Compound	Space group	Method	Remark	Magnetic moment [μB/atom]
monoclinic Mg10TiSnO8(BO3)4	C2/m	HSE06	-	0.0
cubic Sr2AuSb	Fm-3m	r2SCAN+rVV10	-	0.0
tetragonal Pb7CdTi8O24	P4mm	B3LYP	-	0.0
triclinic Ba17Cr12SnS36	P1	HSE06	the magnetic order is undecided	0.1
rhombohedral AsTe3	R-3m	r²SCAN	-	0.0
BiO2	C2/c	r2SCAN+rVV10	-	0.0
orthorhombic LiPd2Cu5	Pbam	r²SCAN	-	0.0
Mg4TeS3	Pm-3m	r²SCAN	-	0.0